With PET-MAD-S 1.6 (machine-learned potential), we obtain for CdSe in R3m, No. 160 (uniaxial [1-100] strain of -3%, laterally clamped) an E(ε) − E(0) of 5.802 meV/atom and a tension-positive uniaxial stress of -2.153 GPa.
Calculations on Al2O3 in R3m, No. 160 (+1.5% (0001) biaxial strain) with WC yield an E(ε) − E(0) of 6.723 meV/atom and an average of the two in-plane principal stresses (tension taken as positive) of 7.664 GPa.
Calculations on hafnon (HfSiO4) (+3% biaxial strain in (001), no Poisson relaxation) with DFT (PBEsol) yield an E(ε) − E(0) of 26.67 meV/atom and an average of the two in-plane principal stresses (tension taken as positive) of 12.03 GPa.
Calculations on FrLiHgS2 in I-4m2, No. 119 (under +1.5% shear between [110] and [001]) with MS-B86bl yield an E(ε) − E(0) of 0.123 meV/atom and a σ_shear of 0.119 GPa.
With GFN1-xTB (tight binding), we obtain for wurtzite InP in P6_3mc, No. 186 (under uniaxial strain of +1.5% in the [1-100] direction) an E(ε) − E(0) of 1.358 meV/atom and a tension-positive uniaxial stress of 1.100 GPa.
Calculations on CsAgHfF6 in P312, No. 149 (under +4.5% shear between [1-100] and [11-20]) with DFT (PBEsol) yield an E(ε) − E(0) of 0.596 meV/atom and a σ_shear of 0.199 GPa.
Calculations on Ti2PtNiGe2 in R3m, No. 160 (uniaxial [0001] strain of +2%, laterally clamped) with SevenNet-l3i5 (machine-learned potential) yield an E(ε) − E(0) of 4.630 meV/atom and a tension-positive uniaxial stress of 4.462 GPa.
With DFT (r2SCAN), we obtain for Cu2CdGeTe4 in I-42m (+1.6% uniaxial strain along [001], other dimensions held) an E(ε) − E(0) of 1.541 meV/atom and a tension-positive uniaxial stress of 1.067 GPa.
Calculations on rock-salt TaC in Fm-3m, No. 225 (under +2.25% shear between [001] and [110]) with PET-OMAD-S (machine-learned potential) yield an E(ε) − E(0) of 1.870 meV/atom and a σ_shear of 2.420 GPa.
Calculations on YSc2AlN4 in R-3m (+0.8% biaxial strain in the (10-10) plane) with r²SCAN+D3(BJ)-ATM yield an E(ε) − E(0) of 1.935 meV/atom and an average of the two in-plane principal stresses (tension taken as positive) of 3.377 GPa.
With DFT (r2SCAN), we obtain for MoP2 in C2/m, No. 12 (-3% (001) biaxial strain) an E(ε) − E(0) of 31.76 meV/atom and an average of the two in-plane principal stresses (tension taken as positive) of -12.29 GPa.
Calculations on In2Al3As2Sb3 in R3m, No. 160 (-4.5% biaxial strain in (0001), no Poisson relaxation) with SevenNet-0 (machine-learned potential) yield an E(ε) − E(0) of 45.87 meV/atom and an average of the two in-plane principal stresses (tension taken as positive) of -6.017 GPa.
With DFT (r2SCAN), we obtain for ZrGeO4 in I4_1/a, No. 88 (+1.5% (001) biaxial strain) an E(ε) − E(0) of 6.819 meV/atom and an average of the two in-plane principal stresses (tension taken as positive) of 6.823 GPa.
Calculations on BaAl2O4 in C2, No. 5 (under uniaxial strain of -2.4% in the [001] direction) with SCAN+rVV10 (remark: doubtful) yield an E(ε) − E(0) of 5.542 meV/atom and a tension-positive uniaxial stress of -4.631 GPa.
Calculations on MgPb5SSe5 in P2/m, No. 10 (+1.5% (001) biaxial strain) with PET-OMat-S (machine-learned potential) yield an E(ε) − E(0) of 2.547 meV/atom and an average of the two in-plane principal stresses (tension taken as positive) of 0.945 GPa.
Calculations on Ga3BP4 in R3m, No. 160 (uniaxial [0001] strain of +2%, laterally clamped) with rVV10 yield an E(ε) − E(0) of 4.499 meV/atom and a tension-positive uniaxial stress of 3.859 GPa.
With DFT (PBEsol), we obtain for ZnO in I4cm, No. 108 (-4.5% (110) biaxial strain) an E(ε) − E(0) of 40.93 meV/atom and an average of the two in-plane principal stresses (tension taken as positive) of -10.47 GPa.
Calculations on Si2GeSn in Fmm2, No. 42 (under uniaxial strain of +1.5% in the [001] direction) with DFT (PBEsol) yield an E(ε) − E(0) of 1.448 meV/atom and a tension-positive uniaxial stress of 1.294 GPa.
Calculations on zinc-blende MgSe in F-43m (+2.4% biaxial strain in the (111) plane, other dimensions held) with DFT (r2SCAN) yield an E(ε) − E(0) of 10.53 meV/atom and an average of the two in-plane principal stresses (tension taken as positive) of 2.549 GPa.
Calculations on GaAl3N4 in C2/m, No. 12 (-1% (001) biaxial strain) with DFT (r2SCAN) yield an E(ε) − E(0) of 3.273 meV/atom and an average of the two in-plane principal stresses (tension taken as positive) of -6.022 GPa.
With DFT (PBEsol), we obtain for Ca2V2O7 in P-1 (+1.5% uniaxial strain along [010]) an E(ε) − E(0) of 1.014 meV/atom and a tension-positive uniaxial stress of 1.671 GPa.
With Tersoff (force field), we obtain for GaAs (+1% (110) biaxial strain) an E(ε) − E(0) of 1.931 meV/atom and an average of the two in-plane principal stresses (tension taken as positive) of 1.367 GPa.
With DFT (r2SCAN), we obtain for Li2TaNbO6 in Amm2, No. 38 (+0.5% (001) biaxial strain) an E(ε) − E(0) of 0.316 meV/atom and an average of the two in-plane principal stresses (tension taken as positive) of 0.724 GPa.
Calculations on PbBiO2F in P21/m (+0.75% uniaxial strain along [001]) with DFT (PBEsol) yield an E(ε) − E(0) of 0.117 meV/atom and a tension-positive uniaxial stress of 0.268 GPa.